GGA-PBEsol gives ordered InAs0.6P0.2Sb0.2 (space group P1, #1) an enthalpy of mixing ΔH_mix from the I-4 end members In5As4Sb and In5P4Sb of 1.042 meV/atom.
r2SCAN+rVV10 gives the YNi4ZnSn2 (11-20) surface (space group R-3m, #166) (10.5 Å film) a work function φ of 4.45 eV.
AM05 predicts that Cu2BiO3 (space group P21/c, #14) has a N(E) within ~0.4 eV of EF of 0.424 states/eV per atom.
r2SCAN+rVV10 gives Co6BGe2 (space group P-62m) a N(E) within ~0.4 eV of EF of 0.811 states/eV per atom, a DOS spin polarization near EF of -71.32 % and a maximum atom-resolved spin moment of 1.351 μ_B.
r²SCAN gives the Sc4PS4 (110) surface (space group I4/m, #87) (5.8 Å film) a work function φ of 3.65 eV.
Stillinger-Weber (force field) gives ordered Zn0.1Cd0.3Hg0.6S0.2Te0.8 (space group Cm, #8) an isotropic shear modulus μ (Hill approximation) of 18.29 GPa, an E_VRH of 48.56 GPa, a highest zone-center phonon frequency of the computed cell of 389.6 cm^-1, an enthalpy of mixing ΔH_mix from the R3m end members Cd2Hg3STe4 and Zn2Hg3STe4 of -10.42 meV/atom, a ν (Hill average) of 0.327 and a polycrystalline longitudinal sound velocity of 3.155 km s⁻¹.
r²SCAN gives Ta substituting for Ti (3-fold site) in Ti8C5 (space group R-3m) (1 in 16) a ΔE_sub of 0.29 eV.
HSE predicts that the ScFe4P2 (001) surface (space group P42/mnm, #136) (8.8 Å film) (remark: doubtful: it includes the strain energy of another functional's geometry) has a γ_surf of 1.48 J m⁻².
HSE gives ordered BaS0.8Te0.2 (space group I4/m, #87) a theoretical band-gap energy of 2.74 eV.
GGA-PBEsol predicts that La4P4SeS3 (space group Pmn21) has a mh* (harmonic average over directions) of 2.437 mₑ and an enthalpy of mixing ΔH_mix from the Pnma end members LaPS and LaPSe of 4.217 meV/atom.
r²SCAN predicts that an iron substitutional on nickel (Fe_{Ni}) in V2NiSi2 (space group C2/m, #12) (1 in 6) has an a of 9.269 Å, a cell length b of 3.550 Å, a c of 8.646 Å, a doped-site bond distance d_avg, averaged over the 4 nearest neighbours of 2.197 Å and a relative change in mean atomic volume of 0.033 %.
BEEF-vdW predicts that the MgScHf (100) surface (space group P4/nmm, #129) (11.1 Å film) has a N(E) within ~0.2 eV of EF of 1.147 states/eV per atom.
GGA-PBEsol predicts that the cesium strontium bromide (11-20) surface (space group R3c, #161) (8.4 Å film) has a mean NN distance of 3.044 Å, an extent of the slab's atomic coordinates along the surface normal of 7.165 Å and a minimum nearest-neighbour distance of 2.883 Å.
HSE predicts that a selenium substitutional on niobium (Se_{Nb}) in Ba3SrNb2O9 (space group P-3m1, #164) (1 in 4) has an a of 5.940 Å, a c of 7.626 Å, a doped-site bond distance d_avg, averaged over the 3 nearest neighbours of 1.736 Å and a relative change in mean atomic volume of -0.584 %.
GGA-PBEsol predicts that Y5RuCu4 (space group P4/mmm, #123) has a V/N of 19.9 Å³/atom.
r²SCAN gives V9W (space group P21/m, #11) a N(E) within ~0.4 eV of EF of 1.446 states/eV per atom.